DFT results

* 2H-WS2, copper interstitial defect (Cu_i): DFT-HSE06 (remark: a lower state may be missing; this method missed its lab check) most positive stable charge state 1 e, lowest stable charge state 0.00 e
* cubic LiNi2Sn in Fm-3m: RPBE (remark: not checked against measurements; the lattice has imaginary phonons at 295 K in one or more functionals) ballistic-limit conductance per cross-sectional area, current crossing the (001) plane 0.975 ×10¹⁵ S/m², ballistic-limit conductance per cross-sectional area, current crossing the (110) plane 0.983 ×10¹⁵ S/m², ballistic-limit conductance per cross-sectional area, current crossing the (111) plane 1.01 ×10¹⁵ S/m², direction-averaged specific Sharvin conductance 0.986 ×10¹⁵ S/m²
* aqueous-phase Si–Cl hydrolysis of SiCl3-Cl by H2O, +3 explicit H2O, pure H2O, associative, not the lowest path found: LC-ωPBE-D3(BJ)/SMD//B3LYP-D4 (remark: this method missed its lab check) overall free-energy barrier ΔG‡ (25 °C, largest climb from the reactants or any earlier minimum) 51.0 kJ/mol
* amorphous phase of In-Ga-Zn-O with 3:1:1 cation stoichiometry, Ga atom (bonded to 4 O at 1.80 to 1.86 Å), undefected host, quenched structure no. 2: r²SCAN with semicore states (remark: such values missed their lab check; a learned potential made the glass) C_Q (e²qQ/h) of ⁷¹Ga 27.5 MHz
* gallium-doped SiGe (F-43m) with a dopant concentration of 8.7×10²⁰ atoms/cm³ (3.7% of the silicon replaced), atomically ordered alloy, neutral dopants on a regular lattice, r2SCAN cell of the dopant-free crystal, SOC off: LAK on r²SCAN geometries (remark: not checked against measurements) band velocity at EF normalised to the undoped value after correction for band folding by the dopant array 1, unfolded spectral weight at the Fermi level 89 %, Ga-derived fraction of the band at the Fermi level EF 6.2 %, percentage contribution of the replaced atom to the undoped band at the Fermi level 1.5 %
* clean tungsten (110) surface, reaction FC6H4NH2 → C6H5FN* + H* (by N-H scission), 1.13 nm² of surface per supercell: RPBE//r²SCAN+rVV10 (remark: r2SCAN+rVV10 missed its lab check on barriers) barrier height measured from the adsorbed state 0.86 eV, transition-state level, with the zero of energy at the separated reactants -0.31 eV
* low-density amorphous SiO2 network, reaction Si-O + HF → Si-F + H-O of one molecule with one Si-O bond, host alone without the guest molecule, one representative 1.61 Å bond in a 146° Si–O–Si linkage, with 4 O ligands on the Si to be attacked and 2 Si on the leaving O: r²SCAN+rVV10 (remark: the glass is a bond-switching model) partial charge of the attacked silicon from Bader analysis 3.26 e, AIM charge on the departing oxygen atom -1.63 e
* a single Co adatom at a close-packed step of Cu(100): transition-state theory on r²SCAN+rVV10 (remark: this method missed its lab check on barriers) terrace hopping rate per path at 25 °C 84 s⁻¹, terrace hopping rate per path at 100 °C 12000 s⁻¹, terrace hopping rate per path at 250 °C 3.2e+06 s⁻¹, terrace hopping rate per path at 400 °C 7.1e+07 s⁻¹
* gaseous Ir(Me-amd)(chd), Me-amd: N,N'-dimethylacetamidinato, chd: 1,3-cyclohexadiene: PBE0-D3(BJ) dipole moment 2.39 D, HOMO level -5.16 eV, theoretical ΔE_HOMO-LUMO 4.41 eV, zero-point vibrational energy 673.4 kJ/mol, molar entropy under standard conditions of pressure, 298 K 510 J/(mol K), strongest IR band position (harmonic) 2993 cm-1
* the aqueous cleavage of the Si-N bond of Si(OH)3-NHSi(OH)3 (a cluster model of silicon nitride) by HF, 3 further explicit waters, etchant at 1 mol/L, associative path: B3LYP-D4/C-PCM (remark: this method missed its lab check; ωB97M-V's Si-N barriers are far below those from measured etch rates) Gibbs free energy rise ΔG (25 °C, between the two barrier-defining points of ωB97M-V) 43.8 kJ/mol
* HNMe2 adsorbed on amorphous Al2O3 with 7.2 OH per nm², coverage 0.90 per nm², intact: r²SCAN+rVV10 (remark: one small patch, and a learned potential made the glass; the surface is metastable, as it has a lower form) minimum N-Al distance between adsorbate N and surface Al 2.06 Å, largest change in carbon-nitrogen bond length on adsorption 0.028 Å, largest change in carbon-hydrogen bond length on adsorption -0.013 Å
* isolated neutral N–Sc diatomic system, stationary Sc atom bombarded by N at the stated lab energy, classical treatment, repulsive wall only, lowest state found: scalar-relativistic r²SCAN (remark: not checked against measurements; the basis may hold a barely bound electron too tightly) nuclear contribution to the stopping cross section at 393 eV 166 eV Å², nuclear contribution to the stopping cross section at 1312 eV 247 eV Å², nuclear contribution to the stopping cross section at 3935 eV 294 eV Å²